DFT results

At the r2SCAN level, neutral Ag at an interstitial site in indium gallium zinc oxide (InGaZnO4) [R3m] (28-atom cell) shows a largest shift of a host atom of 0.167 Å.
According to PBEsol, Ti4CoAg [P4/mmm] has a volume of 15 Å³ per atom.
At the rVV10 level, a freestanding sheet of PbMn2Br6 [C2/m] (1 layer) shows a cleavage energy of 0.2 J/m².
According to HSE06, Ge incorporated on the Si sublattice (next to 3 Co, 4 Hf, 1 Nb and 1 Si) in HfNbCoSi2 [C2/m] (1 in 12) has a density of states within about 0.4 eV of the Fermi level of 0.372 states/eV per atom.
According to SevenNet-l3i5 (machine-learned potential), LaYBi [P4/nmm] has a bulk modulus of 52 GPa.
At the N12 level, a (001)-oriented Mg5In6Ga surface [Immm] (6.7 Å film) shows a density of states within about 0.2 eV of the Fermi level of 0.622 states/eV per atom.
At the HSE06 level, Sc3Zn4Al2 [C2/m] (remark: doubtful: it includes the strain energy of another functional's geometry) shows a formation energy of -0.4 eV per atom.
At the HSE06 level, a (11-20)-oriented SrAl2As2 surface [P6_3/mmc] (4.0 Å film) shows a calculated smallest direct gap of 1.264 eV.
At the HSE06 level, the (11-20) surface of Sr2NiCu3Si2 [P3m1] (4.1 Å film) shows a work function of 3.2 eV.
According to HSEsol, Pt2PdAl [P4/mbm] has a density of states within about 0.4 eV of the Fermi level of 0.440 states/eV per atom.
According to r2SCAN+SOC, a neutral missing Zr atom (next to 2 C and 1 O) in Zr4CO [Pnc2] (24-atom cell, from the pure elements) (remark: doubtful: it includes the strain energy of another functional's geometry) has a formation energy of 4.0 eV.
At the LDA level, the (101) surface of Hf5PtZn4 [P4/mmm] (9.7 Å film) shows a work function of 4.4 eV.